RuZr5 (space group P4/mmm), Y atom occupying a Zr lattice site (site 3 of 3), substitution level 1/20 / r2SCAN+SOC / substitution energy: 0.6 eV
MgNZr2 (11-20) surface (space group R3m), d_slab = 9.8 Å / DFT-LDA / work function: 3.3 eV
Ag2GeSr2, (010) thin film, thickness ≈ 12 Å, indices referred to the ordered cell / HSE06 hybrid DFT / work function: 3.0 eV
rhombohedral BiFeO3 (space group R3c), Mn substituting for Bi, 1 in 6 / r2SCAN+rVV10 / calculated widest gap near the Fermi level: 0.831 eV / calculated gap between filled and empty levels: 0.000 eV